Calculated properties

PBEsol on rescaled r²SCAN geometries run on Cu (space group Fm-3m), free-standing 1.07 nm thick (100) film, 6 atomic layers, with 7.8 O atoms/nm² adsorbed in an ordered layer on the top face, 300 K, current along [011] (remark: not checked against measurements) finished: ballistic conductance normalised to width = 12.5 G₀/nm, G_ballistic/A = 0.904 ×10¹⁵ S/m², ratio of ballistic conductance per cross-sectional area to that of the bulk = 0.764, fraction of bulk conductivity at the same constant scattering time = 0.599, ballistic conductance relative to the clean film along the same crystal direction = 0.791
r²SCAN run on As1 Ta1 (space group I4₁md, tetragonal), unsupported (001) film with a thickness of 1.17 nm, made, 8 atomic layers, unlike faces with the top one Ta-terminated, 300 K, current along the more conductive in-plane <100> axis (remark: not checked against measurements; a lower magnetic state may have been missed; magnetic here, unlike the bulk, perhaps spuriously) finished: ballistic electrical conductance per unit width with a rigid -0.2 eV shift of the Fermi level = 6.08 G₀/nm, ballistic electrical conductance per unit width with a rigid -0.1 eV shift of the Fermi level = 4.97 G₀/nm, ballistic electrical conductance per unit width with a rigid +0.1 eV shift of the Fermi level = 4.02 G₀/nm, ballistic electrical conductance per unit width with a rigid +0.2 eV shift of the Fermi level = 3.94 G₀/nm
r²SCAN run on Al3 Sc1 (space group Pm-3m, cubic), unsupported (111) film with a thickness of 0.71 nm, made, 3 atomic layers, with 3.5 F atoms/nm² adsorbed in an ordered layer on the top face, 300 K, current along [10-1] (remark: not checked against measurements) finished: ballistic electrical conductance per unit width with a rigid -0.2 eV shift of the Fermi level = 3.19 G₀/nm, ballistic electrical conductance per unit width with a rigid -0.1 eV shift of the Fermi level = 2.34 G₀/nm, ballistic electrical conductance per unit width with a rigid +0.1 eV shift of the Fermi level = 3.50 G₀/nm, ballistic electrical conductance per unit width with a rigid +0.2 eV shift of the Fermi level = 3.53 G₀/nm
PBEsol on rescaled r²SCAN geometries run on W (space group Im-3m, cubic), unsupported (110) film with a thickness of 0.67 nm, made, 3 atomic layers, with 7 H atoms/nm² adsorbed in an ordered layer on the top face, 300 K, current along [1-1-1] (remark: not checked against measurements) finished: ballistic electrical conductance per unit width with a rigid -0.2 eV shift of the Fermi level = 11.5 G₀/nm, ballistic electrical conductance per unit width with a rigid -0.1 eV shift of the Fermi level = 10.7 G₀/nm, ballistic electrical conductance per unit width with a rigid +0.1 eV shift of the Fermi level = 10.9 G₀/nm, ballistic electrical conductance per unit width with a rigid +0.2 eV shift of the Fermi level = 11.0 G₀/nm
PBEsol on rescaled r²SCAN geometries run on Rh (space group Fm-3m), free-standing 2.29 nm thick (110) film, 17 atomic layers, 300 K, current along [001] (remark: not checked against measurements; functionals differ widely on its moments) finished: ballistic electrical conductance per unit width with a rigid -0.2 eV shift of the Fermi level = 39.9 G₀/nm, ballistic electrical conductance per unit width with a rigid -0.1 eV shift of the Fermi level = 42.1 G₀/nm, ballistic electrical conductance per unit width with a rigid +0.1 eV shift of the Fermi level = 48.9 G₀/nm, ballistic electrical conductance per unit width with a rigid +0.2 eV shift of the Fermi level = 51.4 G₀/nm
PBEsol + non-self-consistent spin-orbit coupling on rescaled r²SCAN geometries run on Mo (space group Im-3m, cubic), unsupported (110) film with a thickness of 1.78 nm, made, 8 atomic layers, 300 K, current along [001] (remark: not checked against measurements) finished: ballistic electrical conductance per unit width with a rigid -0.2 eV shift of the Fermi level = 31.2 G₀/nm, ballistic electrical conductance per unit width with a rigid -0.1 eV shift of the Fermi level = 31.0 G₀/nm, ballistic electrical conductance per unit width with a rigid +0.1 eV shift of the Fermi level = 32.0 G₀/nm, ballistic electrical conductance per unit width with a rigid +0.2 eV shift of the Fermi level = 33.6 G₀/nm
r²SCAN run on Al1 Ru1 (space group Pm-3m, cubic), unsupported (100) film with a thickness of 1.04 nm, made, 7 atomic layers, both faces Al-terminated, with 5.6 O atoms/nm² adsorbed in an ordered layer on the top face, 300 K, current along [010] (remark: not checked against measurements) finished: ballistic electrical conductance per unit width with a rigid -0.2 eV shift of the Fermi level = 10.6 G₀/nm, ballistic electrical conductance per unit width with a rigid -0.1 eV shift of the Fermi level = 9.37 G₀/nm, ballistic electrical conductance per unit width with a rigid +0.1 eV shift of the Fermi level = 7.91 G₀/nm, ballistic electrical conductance per unit width with a rigid +0.2 eV shift of the Fermi level = 7.64 G₀/nm
r²SCAN run on Pd2 Si1 (space group P-62m, hexagonal), unsupported (10-10) film with a thickness of 1.12 nm, made, 14 atomic layers, both faces Pd-terminated and cut 0.34 Å above the next Si layer, 300 K, current along [1-210] (remark: not checked against measurements) finished: ballistic electrical conductance per unit width with a rigid -0.2 eV shift of the Fermi level = 5.11 G₀/nm, ballistic electrical conductance per unit width with a rigid -0.1 eV shift of the Fermi level = 3.90 G₀/nm, ballistic electrical conductance per unit width with a rigid +0.1 eV shift of the Fermi level = 5.33 G₀/nm, ballistic electrical conductance per unit width with a rigid +0.2 eV shift of the Fermi level = 5.40 G₀/nm
r²SCAN run on Al2 Cu1 (space group I4/mcm, tetragonal), unsupported (100) film with a thickness of 1.1 nm, made, 11 atomic layers, both faces Al-terminated and cut 1.09 Å above the next Al layer, 300 K, current along [010] (remark: not checked against measurements) finished: ballistic electrical conductance per unit width with a rigid -0.2 eV shift of the Fermi level = 12.0 G₀/nm, ballistic electrical conductance per unit width with a rigid -0.1 eV shift of the Fermi level = 11.9 G₀/nm, ballistic electrical conductance per unit width with a rigid +0.1 eV shift of the Fermi level = 12.2 G₀/nm, ballistic electrical conductance per unit width with a rigid +0.2 eV shift of the Fermi level = 12.7 G₀/nm
r²SCAN run on Ta (space group Im-3m, cubic), unsupported (111) film with a thickness of 0.67 nm, made, 7 atomic layers, 300 K, current along [10-1] (remark: not checked against measurements; magnetic here, unlike the bulk, perhaps spuriously; functionals differ widely on its moments) finished: ballistic electrical conductance per unit width with a rigid -0.2 eV shift of the Fermi level = 5.74 G₀/nm, ballistic electrical conductance per unit width with a rigid -0.1 eV shift of the Fermi level = 4.78 G₀/nm, ballistic electrical conductance per unit width with a rigid +0.1 eV shift of the Fermi level = 4.47 G₀/nm, ballistic electrical conductance per unit width with a rigid +0.2 eV shift of the Fermi level = 6.21 G₀/nm
r²SCAN run on Nb (space group Im-3m, cubic), unsupported (110) film with a thickness of 1.88 nm, made, 8 atomic layers, 300 K, current along [001] (remark: not checked against measurements) finished: ballistic conductance normalised to width = 40.5 G₀/nm, G_ballistic/A = 1.67 ×10¹⁵ S/m², ratio of ballistic conductance per cross-sectional area to that of the bulk = 0.875, fraction of bulk conductivity at the same constant scattering time = 0.805
r²SCAN run on Co1 Si2 (space group Fm-3m, cubic), unsupported (111) film with a thickness of 4.91 nm, made, 48 atomic layers, both faces Si-terminated and cut 0.77 Å above the next Co layer, 300 K, current along [10-1] (remark: not checked against measurements) finished: ballistic electrical conductance per unit width with a rigid -0.2 eV shift of the Fermi level = 52.0 G₀/nm, ballistic electrical conductance per unit width with a rigid -0.1 eV shift of the Fermi level = 49.5 G₀/nm, ballistic electrical conductance per unit width with a rigid +0.1 eV shift of the Fermi level = 44.9 G₀/nm, ballistic electrical conductance per unit width with a rigid +0.2 eV shift of the Fermi level = 41.9 G₀/nm